| Compound | Method | Remark | Result |
|---|---|---|---|
| the reaction cyclo[C(CC)CCHCHCHCH]* → cyclo[C(CC)CCCHCHCH]* + H* on Ru(10-15) | optB88-vdW//rev-vdW-DF2 | the same calculation in rev-vdW-DF2 missed its lab check | forward activation barrier from the adsorbed reactant 0.73 eV |
| the reaction CH3CCC(CH3)O* → CH3CCCCH3* + O* on Mo(110) | rev-vdW-DF2 | this method missed its lab check | forward activation barrier from the adsorbed reactant 0.23 eV; TS energy vs. gas-phase reactant -4.71 eV |